Simulation summary

LDA on r²SCAN+rVV10 geometries predicts that a slab model of the monoclinic ZrO2 (001) surface (P21/c, free-standing, 6 cation layers) (2×1 lateral cell (54 Å²), no adsorbates, 1 substitutional Ce at Zr sites, dopants in the film centre) (remark: not checked against measurements) has a solution energy per Ce, taking up fluorite CeO2 and giving off monoclinic ZrO2 of 0.482 eV per Ce and an absolute change in vacuum-level offset upon doping of 0.07 eV.
LDA on r²SCAN+rVV10 geometries predicts that a slab model of the monoclinic Hf0.5Zr0.5O2 (-111) surface (P21/c, free-standing, 6 cation layers) (Hf and Zr in alternate planes, bare, doped with 1 Ce for Hf per 44 Å² cell, dopants in the outermost cation layer) (remark: not checked against measurements) has a solution energy per Ce, taking up fluorite CeO2 and giving off monoclinic HfO2 of -0.209 eV per Ce and a ΔE_vac(doped) − ΔE_vac(undoped) with ΔE_vac taken as dopant-side face minus far face of -0.42 eV.
PBEsol on r²SCAN+rVV10 geometries predicts that a slab model of the monoclinic HfO2 (001) surface (P21/c, free-standing, 6 cation layers) (2×1 lateral cell (53 Å²), no adsorbates, 1 substitutional Ce at Hf sites, dopants in the film centre) (remark: not checked against measurements) has a solution energy per Ce, taking up fluorite CeO2 and giving off monoclinic HfO2 of 0.839 eV per Ce and an absolute change in vacuum-level offset upon doping of 0.01 eV.